Simulation summary

Task: estimate the r2SCAN result for RhBO$_{3}$ (space group R-3c, no. 167) (for T = 600 K).
Answer: lattice thermal conductivity within one 100 nm grain (a) 16 W/(m K), lattice thermal conductivity within one 100 nm grain (b) 16 W/(m K) and lattice thermal conductivity within one 100 nm grain (c) 15 W/(m K)